compound, case, method, remark, result
a-HfO2 (F coverage: 6.7 nm⁻²), "reaction F* + HfCp(NMe2)3 → NMe2* + Hf(C5H5)F(NMe2)2 (HfCp(NMe2)3 = (cyclopentadienyl)tris(dimethylamido)hafnium), A = 1.19 nm², P = 10 Pa", transition-state theory on r2SCAN+rVV10, not checked against measurements; one patch of a glass that a learned potential made; the slab has a lower form, Arrhenius activation energy of desorption of the gaseous product (250 °C) 1.32 eV; log10 of the prefactor of desorption of the gaseous product in s⁻¹ (250 °C) 20.3; log10 of the rate constant of desorption of the gaseous product in s⁻¹ (250 °C) 7.6
a-SiO2 with a surface OH coverage of 4.1 per nm², "reaction O-[C5H10F3Si]* + HfCl4 → O-HfCl3* + [C5H10F3Si]Cl at a full inhibitor layer of (dimethylamino)dimethyl(3,3,3-trifluoropropyl)silane (bound by SiMe2(C2H4CF3)(NMe2) + H* → SiC5H10F3* + C2H7N; 2.1 per nm²), less one molecule per cell,, A = 1.45 nm², P = 10 Pa", transition-state theory on optB88-vdW//r2SCAN+rVV10, not checked against measurements; one patch of a glass that a learned potential made; the slab has a lower form; with estimated vibrations, "log10 of the net rate per site in s⁻¹, ignoring competing reactions (150 °C) -3.9; log10 of the net rate per site in s⁻¹, ignoring competing reactions (250 °C) -3.3; log10 of the net rate per site in s⁻¹, ignoring competing reactions (350 °C) -2.9"
clean copper (111) surface, "reaction [C5H4N]* + Ru(PhEt)(Et-chd) → [C5H4N]Ru(PhEt)* + Et-chd (Ru(PhEt)(Et-chd) = (1-ethyl-1,4-cyclohexadiene)(ethylbenzene)ruthenium) at a full inhibitor layer of pyridine (bound by pyridine → C5H4N* + ½ H2; 4.7 per nm²), less one molecule per cell,, A = 1.48 nm², P = 10 Pa", transition-state theory on r2SCAN+rVV10, "not checked against measurements; from a constrained structure, not a true saddle; with estimated vibrations", Arrhenius activation energy of the reaction from the adsorbed state (250 °C) 2.74 eV; log10 of the prefactor of the reaction from the adsorbed state in s⁻¹ (250 °C) 15.9; log10 of the rate constant of the reaction from the adsorbed state in s⁻¹ (250 °C) -10.6; log10 of the reaction probability per collision (250 °C) -21.7
bare W(110), "reaction Mo(C6H6)2 → C12H11Mo* + H* (by C-H scission) at a full inhibitor layer of aniline (bound by aniline → C6H6N* + ½ H2; 2.7 per nm²), less one molecule per cell,, 1.48 nm² cell, gas at 10 Pa", transition-state theory on r2SCAN+rVV10, not checked against measurements; a spectator ligand has slipped on or left its metal; a structure isn't fully relaxed; an unconfirmed saddle; other bonds change too; with estimated vibrations, log10 of the reaction probability per collision (250 °C) 0.0
clean ruthenium (0001) surface, "reaction HfCp2Me2 → C12H15Hf* + H* (by C-H scission; HfCp2Me2 = bis(cyclopentadienyl)dimethylhafnium) at a full inhibitor layer of butanal (bound by butanal → C4H7O* + ½ H2; 3.8 per nm²), less one molecule per cell,, A = 1.57 nm², P = 10 Pa", transition-state theory on r2SCAN+rVV10, not checked against measurements; an unconfirmed saddle; with estimated vibrations, log10 of the prefactor of the reaction from the adsorbed state in s⁻¹ (250 °C) 10.6; log10 of the rate constant of the reaction from the adsorbed state in s⁻¹ (250 °C) 10.6; log10 of the reverse rate constant in s⁻¹ (250 °C) 7.1; log10 of the reaction probability per collision (250 °C) 0.0
pristine TiN(100), "bis(ethylcyclopentadienyl)ruthenium adsorbed on a full inhibitor layer of pentanenitrile (bound by BuCN → C5H8N* + ½ H2; 2.8 per nm²), A = 1.78 nm², P = 10 Pa", transition-state theory on rev-vdW-DF2//r2SCAN+rVV10, not checked against measurements; with estimated vibrations, "log10 of the equilibrium fractional coverage by the intact molecule, ignoring reactions (250 °C) -7.8"